Computed values

Q: What does WC give for Ti₄ZrN₅ (Immm)?
A: The density of states within about 0.2 eV of the Fermi energy is 0.422 states/eV per atom.

Task: estimate the DFT (PBEsol) result for AgRhBaAs₂ (I4̄m2) ((001) biaxial strain, ε = -1.5%).
Answer: density of states within about 0.2 eV of the Fermi energy 0.758 states/eV per atom, energy relative to the unstrained structure 1.957 meV/atom and average in-plane stress (σxx + σyy)/2 (tensile > 0) -0.632 GPa

Q: What does DFT (PBE) give for AgLi (P3m1) (uniaxial [112̄0] strain of +3%)?
A: The density of states within about 0.2 eV of the Fermi energy is 0.342 states/eV per atom and the average vF is 9.478 10⁵ m/s.

Q: What does DFT-LDA give for PtNi3Al4 (P4/mmm) (+5.4% shear strain between [001] and [110])?
A: The density of states within about 0.2 eV of the Fermi energy is 0.400 states/eV per atom.